With derived from HSE06 and from an estimate of the branch point (r2SCAN), we obtain for TlInTeO6 [P321] a shifted CNL position E_CNL − EC of 1.360 eV.

With derived from HSE06 and from an estimate of the branch point (r2SCAN), we obtain for Tl2Ge2O7 [#74] a shifted CNL position E_CNL − EC of 1.480 eV.

With derived from HSE06 and from an estimate of the branch point (r2SCAN), we obtain for InSbO4 (indium antimonate) [#109] a shifted CNL position E_CNL − EC of 1.000 eV.

With derived from HSE06 and from an estimate of the branch point (r2SCAN), we obtain for ordered In0.8Ga0.2N [#4] a shifted CNL position E_CNL − EC of 0.71 eV.

With derived from HSE06 and from an estimate of the branch point (r2SCAN), we obtain for HgCd2ZnS4 [Pmn21] a shifted CNL position E_CNL − EC of -0.30 eV.

Calculations on Cd5OS4 [P-4m2] with derived from HSE06 and from an estimate of the branch point (r2SCAN+rVV10) yield a shifted CNL position E_CNL − EC of 0.57 eV.

Calculations on ordered Hg0.875Cd0.125Ga2O4 [#215] with derived from HSE06 and from an estimate of the branch point (r2SCAN+rVV10) yield a shifted CNL position E_CNL − EC of 0.78 eV.